DFT results

Within DFT-r2SCAN, Cu on a Co site at the Σ5 (310)[001] symmetric tilt grain boundary of CaF2-type CoSi2 (substituting on the most compressed Co site, one solute atom per 0.89 nm²) (remark: not checked against measurements) is found to have a segregation energy from substitutional solution in the CoSi2 bulk (negative when the solute is bound) of 0.37 eV.